DFT results

| formula | symmetry | case | theory | remark | result |
|---|---|---|---|---|---|
| Zr8N9 | P-3m1 | - | r2SCAN | - | formation energy from the elements -1.8 eV/atom |
| Zr2N2Po | P42/nmc | - | HSE06 | - | calculated bandgap energy 0.9 eV |
| Zr5Bi3S | P63/mcm | - | r2SCAN+rVV10 | - | average volume per atom 22 Å^3/atom |
| LiLuO2 | R-3m | - | r2SCAN | - | formation energy from the elements -3.1 eV/atom |
| Ir9Si10 | P21/m | - | PBEsol | - | calculated bandgap energy 0.0 eV |
| Na3CuTa3NbO12 | R3 | - | r2SCAN | - | formation energy from the elements -2.7 eV/atom |
| Sr16Ge3As2Te7 | P1 | (12-1) surface plane | r2SCAN+rVV10 | may be polar | surface formation energy 0.7 J/m^2 |
| Sc2Zr3MoN6 | C2/m | - | PBEsol | - | shear modulus 164 GPa; E 407 GPa |